In6Se7 in P21/m, -0.75% biaxial strain in the (100) plane by DFT-PBEsol → elastic strain energy 0.656 meV/atom, average of the two in-plane principal stresses (tension taken as positive) -0.533 GPa
α-Ga, +2.4% strain along the [010] axis, no transverse cell relaxation by MACE-MPA-0 (machine-learned potential) → elastic strain energy 2.797 meV/atom, uniaxial stress (tension positive) 1.804 GPa